At the r²SCAN+D4 level, Zn$_2$MoO$_7$Te in P2$_1$, #4 shows a heat of formation of -1.73 eV atom⁻¹.
At the vdW-DF-cx level, ZrCuRbS$_3$ in Cmcm, #63 shows a heat of formation of -1.37 eV atom⁻¹.